According to DFT-r2SCAN, the 12 O atoms (those within 4 Å of the defect) at interstitial H (charge -1; as H on metal; nearest metals In at 1.8 Å, Zn at 2.1 Å, In at 2.8 Å, Ga at 3.1 Å and Zn at 3.3 Å) in a-InGaZnO$_4$ (cooling rate 270 K/ps) (remark: not checked against measurements; a learned potential made the glass; usually not the lowest form at this charge; includes a lasting rearrangement of the glass; without the cell's charged background, about 0.2 eV higher per unit of positive charge) has a mean initial-state chemical shift in O 1s binding energy with respect to the same sites in the defect-free host of -0.03 eV. At the DFT-r2SCAN level, the 10 O atoms (those within 4 Å of the defect) at an O vacancy (charge +2; the missing O was bonded to 1 In, 1 Ga and 1 Zn; nearest metals Zn at 2.3 Å, Ga at 2.7 Å, In at 3.0 Å, In at 3.1 Å and Ga at 3.4 Å) in amorphous InGaZnO_x (In/Ga/Zn molar ratio 2/1/2) (remark: not checked against measurements; a learned potential made the glass; without the cell's charged background, about 0.2 eV higher per unit of positive charge) shows a mean initial-state chemical shift in O 1s binding energy with respect to the same sites in the defect-free host of 0.03 eV. According to DFT-r2SCAN, the 12 O atoms (those within 4 Å of the defect) at an O vacancy (charge 0; the missing O was bonded to 2 Ga and 1 Zn; nearest metals Zn at 1.5 Å, Ga at 1.6 Å, Ga at 2.3 Å, Ga at 2.5 Å and Ga at 3.4 Å) in amorphous InGaZnO_x (In/Ga/Zn molar ratio 2/1/1) (remark: not checked against measurements; a learned potential made the glass) has a mean initial-state chemical shift in O 1s binding energy with respect to the same sites in the defect-free host of 0.04 eV. At the DFT-r2SCAN level, the 13 O atoms (those within 4 Å of the defect) at an O vacancy (charge +2; the missing O was bonded to 1 In, 1 Ga and 2 Zn; nearest metals Ga at 2.0 Å, Zn at 2.1 Å, Zn at 2.6 Å, In at 2.7 Å and Zn at 3.2 Å) in amorphous InGaZnO_x (In/Ga/Zn molar ratio 1/1/4) (remark: not checked against measurements; a learned potential made the glass; includes a lasting rearrangement of the glass; without the cell's charged background, about 0.2 eV higher per unit of positive charge) shows a mean initial-state chemical shift in O 1s binding energy with respect to the same sites in the defect-free host of 0.15 eV. According to DFT-r2SCAN, the 21 O atoms (those within 4 Å of the defect) at an O vacancy holding one H (charge -1; as H on metal; the missing O was bonded to 1 Ga and 3 Zn; nearest metals Ga at 1.6 Å, Zn at 1.6 Å, Ga at 2.0 Å, Ga at 3.2 Å and Ga at 3.3 Å) in amorphous InGaZnO_x (In/Ga/Zn molar ratio 1/3/2) (remark: not checked against measurements; a learned potential made the glass; it may ionize in a larger cell; metals trap two of the electrons, and in HSE06 such forms are almost never as stable as charge +1; without the cell's charged background, about 0.2 eV higher per unit of positive charge) has a mean initial-state chemical shift in O 1s binding energy with respect to the same sites in the defect-free host of -0.10 eV. According to DFT-r2SCAN, the 11 O atoms (those within 4 Å of the defect) at interstitial H (charge -1; as H on metal; nearest metals Ga at 1.6 Å, Ga at 2.2 Å, Ga at 3.2 Å, Ga at 3.3 Å and In at 3.4 Å) in amorphous In-Ga-Zn oxide (In:Ga:Zn = 1:4:1) (remark: not checked against measurements; a learned potential made the glass; usually not the lowest form at this charge; includes a lasting rearrangement of the glass; without the cell's charged background, about 0.2 eV higher per unit of positive charge) has a mean initial-state chemical shift in O 1s binding energy with respect to the same sites in the defect-free host of 0.03 eV. According to DFT-r2SCAN, the 14 O atoms (those within 4 Å of the defect) at an O vacancy (charge 0; the missing O was bonded to 1 In, 1 Ga and 1 Zn; nearest metals Ga at 1.6 Å, Zn at 1.8 Å, In at 2.0 Å, Zn at 3.4 Å and Ga at 3.5 Å) in amorphous In-Ga-Zn oxide (In:Ga:Zn = 1:2:1) (remark: not checked against measurements; a learned potential made the glass) has a mean initial-state chemical shift in O 1s binding energy with respect to the same sites in the defect-free host of 0.01 eV. At the DFT-r2SCAN level, the 14 O atoms (those within 4 Å of the defect) at an O vacancy holding one H (charge +1; as H on metal; the missing O was bonded to 2 In and 1 Ga; nearest metals In at 1.8 Å, In at 2.0 Å, Ga at 2.8 Å, In at 3.6 Å and Ga at 3.7 Å) in amorphous In-Ga oxide (In:Ga = 1:1) (remark: not checked against measurements; a learned potential made the glass; includes a lasting rearrangement of the glass; without the cell's charged background, about 0.2 eV higher per unit of positive charge) shows a mean initial-state chemical shift in O 1s binding energy with respect to the same sites in the defect-free host of -0.02 eV. According to PBEsol on r²SCAN geometries, the model's 49 O atoms bonded to three Hf in the monoclinic HfO2(010) in a stack of monoclinic HfO2(010) between Pt(111) electrodes (remark: atoms' shifts narrowly missed their lab check; one small model of the interface; the shift's zero is unsure by a few tenths of an eV) has an average initial-state O 1s core-level shift relative to the mean binding energy 3–5.5 Å from the metal in monoclinic HfO$_2$(010) of -0.23 eV, a lowest initial-state ΔE$_B$(O 1s) w.r.t. the mean E$_B$ of sites 3–5.5 Å from the metal in monoclinic HfO$_2$(010) of -0.44 eV and an initial-state shift of the oxygen 1s binding energy (highest value, relative to the mean in monoclinic HfO$_2$(010) at 3–5.5 Å from the metal) of 0.21 eV. At the DFT-r2SCAN level, the 15 O atoms (those within 4 Å of the defect) at an O vacancy holding one H (charge +1; as H on metal; the missing O was bonded to 3 In; nearest metals In at 2.1 Å, In at 2.1 Å, In at 2.1 Å, Ga at 3.5 Å and In at 3.8 Å) in amorphous InGaZnO_x (In/Ga/Zn molar ratio 3/1/1) (remark: not checked against measurements; a learned potential made the glass; without the cell's charged background, about 0.2 eV higher per unit of positive charge) shows a mean initial-state chemical shift in O 1s binding energy with respect to the same sites in the defect-free host of 0.07 eV. At the DFT-r2SCAN level, the 14 O atoms (those within 4 Å of the defect) at an O vacancy holding one H (charge -1; as H on metal; the missing O was bonded to 2 In and 2 Zn; nearest metals Zn at 1.8 Å, Zn at 1.9 Å, In at 2.1 Å, In at 2.5 Å and Zn at 3.6 Å) in amorphous InGaZnO_x (In/Ga/Zn molar ratio 4/2/3) (remark: not checked against measurements; a learned potential made the glass; it may ionize in a larger cell; metals trap two of the electrons, and in HSE06 such forms are almost never as stable as charge +1; without the cell's charged background, about 0.2 eV higher per unit of positive charge) shows a mean initial-state chemical shift in O 1s binding energy with respect to the same sites in the defect-free host of 0.13 eV.